First-principles data

formula & symmetry & system & functional & result \\
\hline
MgLa2Ir3Ge4 & P-4m2 & In incorporated on the Mg sublattice, 1 out of 4 & DFT (r2SCAN) & a-axis lattice constant 4.336 Å; cell length c 10.39 Å; mean distance between the dopant and its 4 nearest neighbours 2.676 Å; volume change per atom 0.449 % \\
Zn3Ta2O8 & C2/c & In incorporated on the Zn sublattice (site 1 of 2), 1 out of 6 & DFT (r2SCAN) & a-axis lattice constant 8.942 Å; lattice parameter b 8.461 Å; cell length c 9.633 Å; mean distance between the dopant and its 4 nearest neighbours 2.134 Å; volume change per atom 4.135 % \\
La2Au3Cu & Pmm2 & - & DFT (r2SCAN) & a-axis lattice constant 3.806 Å; lattice parameter b 4.568 Å; cell length c 8.116 Å \\
KZrSe2F & P21/m & I incorporated on the Se sublattice (5-fold site), 1 out of 16 & DFT (r2SCAN) & a-axis lattice constant 7.658 Å; lattice parameter b 3.891 Å; cell length c 9.109 Å; mean distance between the dopant and its 2 nearest neighbours 3.041 Å; volume change per atom 1.207 % \\
Ga4AlSb5 & I-4 & - & DFT (r2SCAN) & a-axis lattice constant 9.712 Å; cell length c 6.142 Å \\
VTaO4 & I41md & - & DFT (r2SCAN) & a-axis lattice constant 6.614 Å; cell length c 6.057 Å \\
3R-gallium(II) selenide & - & Cr incorporated on the Se sublattice (site 1 of 2), 1 out of 14 & r²SCAN+D3(BJ) & a-axis lattice constant 3.738 Å; cell length c 23.15 Å; mean distance between the dopant and its 3 nearest neighbours 2.685 Å; volume change per atom -4.811 % \\
Sc6ZnGeN8 & P-42m & - & hybrid DFT (HSE06) & a-axis lattice constant 4.804 Å; cell length c 9.488 Å \\
Co5Ni3 & I-4m2 & - & DFT-PBEsol & a-axis lattice constant 3.479 Å; cell length c 13.75 Å \\
Ta3Sn & Pm-3n & Cd incorporated on the Ta sublattice, 1 out of 24 & DFT (r2SCAN) & a-axis lattice constant 5.301 Å; mean distance between the dopant and its 14 nearest neighbours 3.132 Å; volume change per atom 0.477 % \\
SrPtZn & P-6m2 & In incorporated on the Zn sublattice, 1 out of 8 & DFT (r2SCAN) & a-axis lattice constant 4.377 Å; cell length c 4.358 Å; mean distance between the dopant and its 3 nearest neighbours 2.636 Å; volume change per atom 1.860 % \\
V5MnSi2 & P-4m2 & - & DFT (r2SCAN) & a-axis lattice constant 4.609 Å; cell length c 4.631 Å \\